[GFN1-xTB (tight binding)] ordered In₀.₇₅Al₀.₂₅N in P4̄3m, cubic, +1% equibiaxial strain in (001): energy relative to the unstrained cell = 1.039 meV/atom, mean in-plane stress, positive in tension = 1.034 GPa
[rVV10] Si4GeSn3 in Pmm2, +1.6% biaxial strain in the (010) plane: computed band gap = 0.00 eV
[Stillinger-Weber (force field)] CdZn3S4 in R3m, at 0.5 GPa: lowest optical phonon at the zone centre (negative if imaginary) = 60.75 cm⁻¹
[rVV10] Pt2 S2 Se4 Ti1 in Cm, monoclinic: energy of formation = -0.64 eV/atom
[HSE06] Ga1 Zn2 in P3̄m1, trigonal (remark: doubtful: the k-mesh, or the interpolation on it, may be too coarse): density of states within about 0.2 eV of the Fermi level = 0.207 states/eV per atom, mean Fermi velocity = 12.35 10⁵ m/s
[HISS] F3 K1 Li2 in Immm, orthorhombic, +1.6% equibiaxial strain in (010): computed smallest direct gap = 10.54 eV, energy relative to the unstrained cell = 1.449 meV/atom, mean in-plane stress, positive in tension = 1.220 GPa
[r2SCAN] bismuth tantalate (BiTaO₄) in I4₁/amd, tetragonal: energy of formation = -2.27 eV/atom
[PBEsol] Al2 Cu2 Ru1 in P3m1, trigonal: computed band gap = 0.00 eV
[SevenNet-0+D3(BJ) (machine-learned potential)] In3Ga3SSe5 in Cm: volume = 26.8 Å³/atom
[OFR2] Hf4Cr in I4/m, at 6 GPa: density of states within about 0.2 eV of the Fermi level = 1.214 states/eV per atom
[PBEsol] Cu2 Ni1 Sc3 in Cmmm, orthorhombic, P = 4 GPa (remark: without LO-TO splitting): top optical phonon = 253 cm-1
[HISS+SOC] Al1 P1 Si1 in P3m1, trigonal: computed band gap = 1.95 eV
[SevenNet-l3i5 (machine-learned potential)] Co2 Ge2 La1 Si4 Y1 in Amm2, orthorhombic: energy of formation = -0.65 eV/atom
[TM] Y4HfZrN6 in C2/m, -3.6% biaxial strain in the (001) plane, other dimensions held: density of states within about 0.4 eV of the Fermi level = 0.179 states/eV per atom
[HSE06] double perovskite MgLa₂GeO₆: volume = 11.7 Å³/atom
[PBEsol] ordered MgSe₀.₂₅Te₀.₇₅ in P4̄m2, tetragonal: computed smallest direct gap = 2.111 eV